DFT results

HSE06 run on SnInMn2 (#123) (remark: not the ground state; doubtful; without LO-TO splitting) finished: top optical phonon = 163 cm⁻¹
PET-OMat-S (machine-learned potential) run on Ga2Au2YMg (#164) (remark: without LO-TO splitting) finished: top optical phonon = 225 cm⁻¹
PBEsol run on KLu2NbO6 (R3) (remark: without LO-TO splitting) finished: top optical phonon = 689 cm⁻¹
PBEsol run on Mo2TiTa (#65) (remark: without LO-TO splitting) finished: top optical phonon = 241 cm⁻¹